r2SCAN, for the best-conducting or the mean polarisation predicts that Nb1 O7 V2 (Pa-3) (remark: above a zero of ε1 at 1.17 eV that is too damped to count) has a lowest plasmon energy for the electric field along the most conductive direction or averaged over directions of 9.63 eV.
r2SCAN with the gap of HSE06, with independent particles predicts that Co3 S4 (Fd-3m) has a film k at 248 nm of 1.88 and a 248 nm refractive index (RI) of the film of 2.51.
r2SCAN with the coupling to phonons predicts that YZr3N4 (Cmmm) (spin-orbit: if heavy) has a linear specific heat coefficient γel (r2SCAN, incl. any SOC correction) of 8.88 mJ/(mol K²).
HSE gives P1 S1 Y1 (Pnma) a calculated energy band gap of 0.9 eV.
r²SCAN gives Co4 Ga5 Mn1 (P4/mmm) a volumetric mass density of 8.79 g/cc, an energy relative to the most stable decomposition products of 33 meV/atom, a cohesive energy of the solid of 3.81 eV atom⁻¹ and a density of states at the Fermi level of 0.36 per eV per atom.
r2SCAN+rVV10 gives the (100) surface of Cd1 Cu2 Pb1 S1 Te3 (Cm) a surface formation energy of 0.4 J m-2.
anisotropic Eliashberg theory in r2SCAN predicts that cubic perovskite BaNbO3 (Pm-3m) has an anisotropic Migdal–Eliashberg critical temperature Tc calculated with r²SCAN of 0.0 K.
Boltzmann equation in r2SCAN+rVV10 gives Bi2 Se2 Te1 (R3m) a fraction of the phonon thermal conductivity carried by interband tunneling at 300 K (r2SCAN BTE) of 7.58 %, a κL anisotropy (max/min) at 300 K from the r²SCAN phonon BTE of 3.11, a vdW-corrected r2SCAN phonon thermal conductivity κph in the direction of poorest heat conduction at 300 K of 0.70 W m⁻¹ K⁻¹, a mean relative phonon linewidth at 300 K (dispersion-corrected r2SCAN) of 3.7 % and a lattice thermal conductivity (κxx + κyy + κzz)/3 at 300 K (r2SCAN, BTE) of 1.68 W m⁻¹ K⁻¹. In experiments on Bi2 Se2 Te1 (R-3m), the thermal conductivity is 1.45 W/(m K) (n-type, conductivity 8.3e4 S/m).
r²SCAN gives Al1 C1 N1 Si1 (Pmn2_1) (temperature: 300) a c-axis lattice thermal conductivity at 300 K from the Boltzmann transport equation with r2SCAN of 234.51 W m⁻¹ K⁻¹ and a κL(isotopically pure)/κL(natural) − 1 (r2SCAN, 300 K) of 2.61 %.
r²SCAN predicts that Ca4Cu (C2/m) has a net magnetic moment μ of 0.0 Bohr magnetons per atom.
r²SCAN predicts that Ba2 Ca1 O3 (P-3m1) has a net magnetic moment μ of 0.0 Bohr magnetons per atom.
AMSET without the carriers' screening of phonons (r2SCAN's bands fitted to HSE06's, with spin-orbit coupling) predicts that Cd4 Se3 Te1 (I-42m) (temperature: 300, bands: hse06, carriers: electrons, doping: 19) has an n-type carrier mobility at 300 K computed with AMSET of 485 cm²/(V s), an AMSET electron mobility along the second-best axis at 300 K of 473 cm²/(V s), a fraction of electron scattering due to polar phonons in the pure crystal at 300 K of 97 %, a Fröhlich scattering rate for electrons in the pristine material at 300 K of 30.7 per ps, an electron mobility at n = 10¹⁹ cm⁻³ and 300 K (AMSET) of 254 cm²/(V s) and a σ (AMSET, ne = 10¹⁹ cm⁻³, T = 300 K) of 406 S/cm.
Boltzmann equation in r2SCAN gives Ag1 Cu1 Hg1 Sn1 Te4 (I-4) (remark: without scattering by electrons) a maximum-to-minimum directional phonon thermal conductivity ratio at 300 K from the r²SCAN functional of 1.1, a κ_lat along the lowest-conductivity axis (T = 300 K, r²SCAN) of 1.39 W m⁻¹ K⁻¹ and a lattice thermal conductivity (κxx + κyy + κzz)/3 at 300 K (r2SCAN, BTE) of 1.48 W m⁻¹ K⁻¹.
r²SCAN predicts that Bi1 Fe1 Mg2 O6 (R3) (remark: without scattering by spins) has a lattice thermal conductivity κa at 300 K from r2SCAN BTE calculations of 7.80 W m⁻¹ K⁻¹, a κph(300 K) parallel to b from the Peierls–Boltzmann equation at the r²SCAN level of 7.80 W m⁻¹ K⁻¹, a c-axis lattice thermal conductivity at 300 K from the Boltzmann transport equation with r2SCAN of 8.38 W m⁻¹ K⁻¹, a κL (avg., isotopically pure, 300 K, r2SCAN-BTE) of 8.02 W m⁻¹ K⁻¹ and a largest eigenvalue of κ_lat (r2SCAN, phonon BTE, T = 300 K) of 8.38 W m⁻¹ K⁻¹.
r²SCAN predicts that the (0001) surface of Ac6 Ir1 O12 (R-3) has a surface formation energy of 0.7 J m-2.
Boltzmann equation in r2SCAN+U predicts that Cu1 In1 O5 V1 (P2_1/c) has a relative contribution of phonon coherences to the lattice thermal conductivity at 300 K (BTE, r2SCAN+U) of 15.58 % and a mean relative phonon linewidth at 300 K (BTE, r2SCAN+U) of 2.34 %.